{"compound": "MgZn₂S₃ (magnesium zinc sulfide)", "space_group": "R3m", "system": "neutral missing S atom (v_S) (next to 1 Mg and 3 Zn), calculated in a cell of 24 atoms", "method": "PBEsol", "average nearest-neighbor outward relaxation at the defect site [Å]": -0.150, "maximum host-atom displacement Δr_max [Å]": 0.584}
{"compound": "ordered TaW₀.₅Mo₀.₅P₂", "space_group": "Amm2", "system": "neutral missing Ta atom (v_Ta) (site 1 of 2), calculated in a cell of 24 atoms", "method": "r2SCAN+D3(BJ)-ATM", "density of states N(E) averaged over approximately EF ± 0.4 eV [states/eV per atom]": 0.347}